First-principles data

At the HISS level, interstitial C near the interface of SiO2 with the polar 4H-SiC faces, (0001) and (000-1) (0.5 Å into the 4H-SiC from interface 1, the Si face, (0001), of 4H-SiC against SiO2, bonded to 2 C + 1 Si at charge +2, bonded to 1 C + 3 Si at charge -2) (remark: one site in one model; a lower state of another sort isn't counted; the same calculation in HSE06 missed its lab check) shows a thermodynamic transition level ε(0/-1) relative to the 4H-SiC valence band maximum of 2.83 eV.